the reaction cyclo[CCH2CH2CHCHCH2CHCH]* + O* → cyclo[CCH2CH2CHCCH2CHCH]* + OH* on Rh(100) / optB88-vdW//rev-vdW-DF2 (remark: the same calculation in rev-vdW-DF2 missed its lab check) / E_act vs. separately adsorbed reactants 1.23 eV
reaction Ni(tmeda)Cl2(g) + 8/3 SiH3N(CH3)2(g) → NiSi2(s) + tmeda(g) + 2/3 SiHCl3(g) + 8/3 HN(CH3)2(g) + 7/3 H2(g), tmeda: tetramethylethylenediamine / ωB97M-V with measured sublimation enthalpies and rev-vdW-DF2's formation energy of the solid (remark: this method missed its lab check) / ΔHr at 298 K -0.91 eV
the reaction Ti(CH3)2Cp2(g) + NH3(g) → TiN(s) + 2 CpH(g) + CH3(g) + CH4(g) / RPBE//rev-vdW-DF2 (remark: this method missed its lab check, putting depositions too far uphill) / ΔE_elec of reaction -0.19 eV / ΔG at 200 °C with each gas at 1 bar -1.85 eV / ΔG at 300 °C with each gas at 1 bar -2.15 eV / ΔG at 400 °C with each gas at 1 bar -2.43 eV
amorphous InGaZnO_x (In/Ga/Zn molar ratio 2/3/1), Ga atom (bonded to 5 O; 3.05 Å from the defect) at an O vacancy (charge +2; the missing O was bonded to 1 In and 2 Ga; nearest metals Ga at 2.3 Å, Ga at 2.4 Å, In at 2.6 Å, Zn at 2.8 Å and Ga at 3.1 Å) / r2SCAN meta-GGA (remark: such values missed their lab check; a learned potential made the glass; includes a lasting rearrangement of the glass) / ⁷¹Ga QCC (C_Q) 15.2 MHz / EFG asymmetry parameter η 0.30
HfSiO4 in I41/amd, B on Si's site next to P on Si's site, charge -1, spin 1/2, about C1 symmetry / PBEsol on HSE06 geometries (remark: this charge is never the stable one) / total net spin on boron atoms 0.00 electrons / total net spin on hafnium atoms 0.07 electrons / total net spin on oxygen atoms 0.48 electrons / total net spin on phosphorus atoms 0.44 electrons / total net spin on silicon atoms 0.01 electrons
gaseous SnHBr2, name: dibromohydridotin / G0W0@ωB97X-D3(BJ)//ωB97X-D3(BJ) (remark: not checked against measurements) / binding energy of occupied level 1 counted down from the HOMO, degenerate levels counted once 9.0 eV / binding energy of occupied level 2 counted down from the HOMO, degenerate levels counted once 10.8 eV / binding energy of occupied level 3 counted down from the HOMO, degenerate levels counted once 11.0 eV / binding energy of occupied level 4 counted down from the HOMO, degenerate levels counted once 11.3 eV / binding energy of occupied level 5 counted down from the HOMO, degenerate levels counted once 11.7 eV / binding energy of occupied level 6 counted down from the HOMO, degenerate levels counted once 12.2 eV
planar-constrained hexagonal h-AlN with 16.7% of the cations replaced by Zn and 16.7% by Ti, Al32Zn8Ti8N48 SQS supercell, one configuration, coherent with wurtzite (0001) at +3% biaxial strain / r2SCAN+rVV10 (remark: not checked against measurements) / lattice parameter a 3.259 Å / c-axis length 4.356 Å
atomic H adsorbed on Ru/Si-terminated CsCl-type RuSi(110) precovered with 12.3 Si per nm², 0.97 nm² surface supercell / rev-vdW-DF2 (remark: this method missed its lab check on clean surfaces) / formation energy relative to H2(g) -0.26 eV / ΔE_ads relative to the clean surface (positive = weaker adsorption) -0.03 eV
bare monoclinic WO3(001), etch step *W + *OH + HF(g) → *W-F + H2O(g) (HF turning OH into H2O; once the site has reacted with 1 HF), 1.08 nm² cell / r2SCAN+rVV10 / W-F separation at the saddle point (bond formed in the reaction) 2.19 Å / O-H separation at the saddle point (bond formed in the reaction) 1.27 Å / F-H separation at the saddle point (bond broken in the reaction) 1.10 Å / O-W separation at the saddle point (bond broken in the reaction) 1.97 Å / lower bound on the barrier's imaginary frequency along the reaction coordinate at the transition state 131 cm^-1
[WF4(OH)(H2O)]/[WF4(OH)(H2O)]⁻ redox pair in water / ωB97M-V/SMD//B3LYP-D4 with no outer waters and a literature proton hydration energy (remark: this method missed its lab check; the method's mean absolute error on like measurements is 0.49 V) / standard electrode potential vs SHE -0.23 V
SiHI2 adsorbed on Ni-terminated δ-Ni2Si(100) (axes b < a < c) precovered with 22.9 Ni per nm², 1.05 nm² surface supercell / rev-vdW-DF2 (remark: an adsorbed state may be short-lived) / shortest I–Ni bond length between adsorbate and surface 2.55 Å / shortest Si–Ni bond length between adsorbate and surface 2.15 Å / shortest H–Ni bond length between adsorbate and surface 1.61 Å / longest intra-adsorbate I-Si bond length 2.71 Å / adsorbate Si–H bond length 1.68 Å
Mo3Si in Pm-3n, Pt migration by the vacancy mechanism, on Mo's site, paired with a vacancy of Mo / r2SCAN meta-GGA (remark: not checked against measurements; an upper bound; activation energies built on it missed their lab check) / diffusion barrier along [010] 3.06 eV / upper limit on the migration energy for diffusion in all three dimensions 3.28 eV / maximum saddle-point energy of the dopant-moving jumps, with the lowest dopant–vacancy pair as zero 1.79 eV